Computed values

crystal  case  theory  remark  core-level B 1s binding energy (from the vacuum level of the adsorbate-free surface, calibrated to one measured line) [eV]
β-Si3N4(0001) with 6.0 OH and 6.0 NH per nm²  B atom (bonded to 3 Cl, and to O of the surface) of intact adsorbed BCl3, coverage 0.67 per nm²  HSE06 ΔSCF on r2SCAN+rVV10 geometries  its lab check passed, but had no case like this; the surface is metastable, as it has a lower form; a bond of the surface opens  198.02